Formula; Symmetry; Method; Enthalpy of formation [eV/atom]
Cu2MnBa2O5; Cmmm; PBE+U; -1.9